Calculated properties

Formula & Space group & Case & Functional & Result \\
\hline
Ga4Se7S & P1 & - & DFT (r2SCAN) & ρ 4.617 g/cm3; mean NN distance 2.343 Å; a-axis lattice constant 6.638 Å; lattice parameter b 7.544 Å; c 7.744 Å; average distance d_avg from Se to the 2 nearest atoms 2.416 Å \\
Zn3Pt & P6_3/mmc & - & DFT (r2SCAN) & ρ 11.61 g/cm3; mean NN distance 2.688 Å; a-axis lattice constant 5.412 Å; c 4.413 Å; Pt-site bond length averaged over the 12 nearest neighbours 2.701 Å \\
FeLa2KO6 & R-3 & - & hybrid DFT (HSE06) & ρ 5.442 g/cm3; mean NN distance 2.030 Å; a-axis lattice constant 6.048 Å; c 13.55 Å; K-site bond length averaged over the 6 nearest neighbours 2.562 Å \\
CuZnBa & P-6m2 & - & DFT (r2SCAN) & ρ 5.592 g/cm3; mean NN distance 2.866 Å; a-axis lattice constant 4.459 Å; c 4.591 Å; Zn-site bond length averaged over the 3 nearest neighbours 2.574 Å \\
TiPtSi & F-43m & +2% biaxial strain in the (110) plane & DFT (r2SCAN) & ρ 8.697 g/cm3; mean NN distance 2.544 Å; minimum first-shell distance around Ti 2.549 Å; distance from titanium to the furthest atom in its first coordination sphere 2.576 Å; lattice strain perpendicular to the (110) planes -1.639 % \\
Au2PdCuIn2 & P-4m2 & - & DFT (r2SCAN) & ρ 10.96 g/cm3; mean NN distance 2.735 Å; a-axis lattice constant 3.899 Å; c 7.909 Å; Pd-site bond length averaged over the 8 nearest neighbours 2.793 Å \\
Cs3KRb2Au3Br3 & Cm & - & DFT (r2SCAN) & ρ 4.507 g/cm3; mean NN distance 3.452 Å; a-axis lattice constant 8.612 Å; lattice parameter b 14.91 Å; c 8.743 Å; angle between the a and c axes of the conventional cell 109.2 deg \\
Ag2Pd6Zr3Hf & I4mm & - & DFT (r2SCAN) & ρ 10.35 g/cm3; mean NN distance 2.804 Å; a-axis lattice constant 4.904 Å; c 17.43 Å; average distance d_avg from Hf to the 10 nearest atoms 2.846 Å; average distance d_avg from Zr to the 10 nearest atoms 2.862 Å \\
Al2In2Sb3As & R3m & - & DFT (r2SCAN) & ρ 4.921 g/cm3; mean NN distance 2.636 Å; a-axis lattice constant 4.424 Å; c 43.23 Å; Sb-site bond length averaged over the 4 nearest neighbours 2.733 Å \\
La4Se5S & P-1 & - & DFT (PBEsol) & ρ 4.987 g/cm3; mean NN distance 2.921 Å; a-axis lattice constant 7.253 Å; lattice parameter b 7.269 Å; c 7.319 Å; La-site bond length averaged over the 6 nearest neighbours 2.970 Å \\
Co2MoTi & Cmmm & - & DFT (r2SCAN) & ρ 8.550 g/cm3; mean NN distance 2.589 Å; a-axis lattice constant 5.348 Å; lattice parameter b 7.024 Å; c 2.706 Å; Ti-site bond length averaged over the 12 nearest neighbours 2.623 Å \\
RuMgO4F & C2/m & - & DFT (PBEsol) & ρ 3.214 g/cm3; mean NN distance 1.777 Å; lattice parameter b 7.033 Å; c 8.399 Å; angle between the a and c axes of the conventional cell 119.6 deg; Mg-site bond length averaged over the 6 nearest neighbours 2.048 Å \\
W3ZrS7Se & P3m1 & - & r2SCAN+rVV10 & ρ 6.784 g/cm3; mean NN distance 2.462 Å; a-axis lattice constant 3.367 Å; c 23.59 Å; W-site bond length averaged over the 6 nearest neighbours 2.454 Å \\
TiSnHfSe6 & Cm & - & r2SCAN+D3(BJ) & ρ 5.993 g/cm3; mean NN distance 2.605 Å; a-axis lattice constant 16.61 Å; lattice parameter b 3.714 Å; c 7.609 Å; angle between the a and c axes of the conventional cell 104.8 deg \\
Pb2BaS3 & Immm & - & DFT (r2SCAN) & ρ 6.231 g/cm3; mean NN distance 3.005 Å; a-axis lattice constant 4.323 Å; lattice parameter b 6.138 Å; c 13.02 Å; Ba-site bond length averaged over the 6 nearest neighbours 3.123 Å \\
Zn5MoSc2 & I4mm & - & DFT (r2SCAN) & ρ 6.549 g/cm3; mean NN distance 2.679 Å; a-axis lattice constant 5.955 Å; c 7.332 Å; average Zn-site bond length (first coordination sphere) 2.805 Å \\